Computed values

compound, space group, case, functional, remark, result
CsBaMnS4, No. 11, -, r2SCAN with spin–orbit coupling, -, orbital moment per Mn atom for M ∥ [−0.82 0 1] -0.003 μB
K3Tm2BiSe6, No. 12, -, HSE06, 4f levels left out, bandgap calculated with spin–orbit coupling (SOC) 2.75 eV; calculated lowest direct bandgap including spin-orbit interaction 2.75 eV
Y2Au4Zn5, No. 69, -, r²SCAN, -, Au-site V_zz -8.97 ×10²¹ V/m²; quadrupole asymmetry parameter for gold 0.25; modulus of the gold nuclear quadrupole coupling e²Qq/h 119 MHz; highest Au NQR frequency 59.9 MHz
RuSbAs, No. 31, -, HSE06 with spin–orbit coupling, -, undoped electrical conductivity over relaxation time along the a axis at 300 K 2e-06 ×10¹⁸ per Ω m s; undoped electrical conductivity over relaxation time along the a axis at 600 K 0.0080 ×10¹⁸ per Ω m s; undoped electrical conductivity over relaxation time along the a axis at 900 K 0.18 ×10¹⁸ per Ω m s; σ_bb/τ at zero doping and T = 300 K 2.2e-06 ×10¹⁸ per Ω m s; σ_bb/τ at zero doping and T = 600 K 0.0081 ×10¹⁸ per Ω m s; σ_bb/τ at zero doping and T = 900 K 0.17 ×10¹⁸ per Ω m s
hexagonal Na3Bi, P63/mmc, -, HSE06 with spin–orbit coupling, -, thermopower of the undoped material at 300 K assuming DOS-proportional scattering -105 μV K⁻¹
film of Pt3Sn (111) on B-terminated aluminium diboride-structured TiB2 (0001), -, -, r2SCAN+rVV10, -, work of separation 3.33 J/m²; work of adhesion (capped at twice the metal surface energy) 2.82 J/m²; Young's contact angle 0 deg
BaBiF6, No. 132, -, r²SCAN, -, n(F 2p) per atom summed over filled states 5.7; occupied F 2p band centre relative to the VBM -3.16 eV
Na4FePtO6, No. 5, -, r2SCAN+U, -, Na root mean square displacement (1D RMSD) at 0 K 0.060 Å; Fe root mean square displacement (1D RMSD) at 0 K 0.040 Å; Pt root mean square displacement (1D RMSD) at 0 K 0.026 Å; O root mean square displacement (1D RMSD) at 0 K 0.055 Å
Cu5Au4, No. 139, Mössbauer signal from 197Au nuclei, r²SCAN, -, gold quadrupole splitting Δ 0.24 mm/s; Au-site V_zz 2.22 ×10²¹ V/m²; quadrupole asymmetry parameter for gold 0.02
MnCo2InC, P4/mmm, -, r2SCAN with spin–orbit coupling, -, magnetocrystalline anisotropy constant 0.19 MJ/m³; E_MAE 0.024 meV per magnetic atom
Ca3UO6, R-3, -, r²SCAN, -, hole effective mass including the polaron correction 18 m0
cubic CsK2Sb, -, Sb-site vacancy, DD-RSH-CAM, -, (2+/1+) CTL above the VBM 0.75 eV; (2+/1+) CTL below the CBM 1.37 eV; (1+/0) CTL above the VBM 2.10 eV; (1+/0) CTL below the CBM 0.01 eV
Ca2Sc2Si2O, No. 139, p-type carriers, HSE06 with spin–orbit coupling, -, Seebeck coefficient S at T = 900 K and doping concentration 1e+18 cm⁻³ 17 μV K⁻¹; Seebeck coefficient S at T = 900 K and doping concentration 1e+19 cm⁻³ 19 μV K⁻¹; Seebeck coefficient S at T = 900 K and doping concentration 1e+20 cm⁻³ 40 μV K⁻¹; Seebeck coefficient S at T = 900 K and doping concentration 1e+21 cm⁻³ 54 μV K⁻¹
InAl7N8, No. 8, -, r²SCAN, -, Kurtz–Perry effective second-harmonic generation coefficient d_KP 0.97 pm/V; maximum SHG coefficient d for parallel pump and harmonic polarizations 2.18 pm/V; Miller coefficient 0.022 pm/V
Rb4PuO5, No. 87, -, r²SCAN, -, net magnetization 0.20 μB/atom
LaIr2O6, No. 162, Mössbauer signal from 193Ir nuclei, r²SCAN, -, iridium quadrupole splitting Δ 0.82 mm/s; Ir-site V_zz 5.35 ×10²¹ V/m²; quadrupole asymmetry parameter for iridium 0.00
SnGeTe2, Pm, -, r2SCAN+rVV10, -, "RMS atomic displacement (Te, a axis, 298 K) 0.118 Å; b-axis RMS displacement of Te at 298 K 0.112 Å; 298 K rms displacement ⟨u_c²⟩^(1/2) of tellurium atoms 0.115 Å"
Al4CO4, No. 36, Al-on-C antisite, r2SCAN with HSE06 band edges, further charges may be stable, (2+/1+) CTL above the VBM 2.11 eV; (2+/1+) CTL below the CBM 3.07 eV
Rb2ScNpS4, No. 10, -, r2SCAN+rVV10, -, calculated min. direct gap 0.36 eV
K2Ca6Si4O15, P2/c, "interstitial O, in the growth that favours it most", r2SCAN with HSE06 band edges, -, E_form at the VBM (q = +2) 0.84 eV
R-3m TlBiS2(10-14) on F-43m TiCoSb(110), -, -, r2SCAN+rVV10 with HSE06 band edges, this method missed its lab check, valence band offset E_v(film) − E_v(substrate) 0.04 eV; conduction band offset E_c(film) − E_c(substrate) -1.13 eV
MgCrO4, No. 63, "Fe dopant on a Mg site, atomic chemical potentials pinned by the products of host decomposition", r2SCAN with HSE06 band edges, further charges may be stable, E_form at the VBM (q = +3) -1.47 eV; E_form at the VBM (q = +2) -1.66 eV; E_form at the VBM (q = +1) -1.43 eV; E_form at the VBM (q = 0) 1.10 eV
SrAuZn2Al, No. 44, -, r²SCAN, -, modulus of the gold nuclear quadrupole coupling e²Qq/h 115 MHz; highest Au NQR frequency 57.8 MHz
PbSnTe2, R3m, "Gd on Sn's site, in the growth that favours it most", r2SCAN+rVV10 with HSE06 band edges, further charges may be stable, E_form at the VBM (q = +1) -0.02 eV